Computed values

According to RPBE, a (010)-oriented monoclinic HfO$_2$ surface (10.3 Å film) has an ionization potential (IP) of 3.3 eV.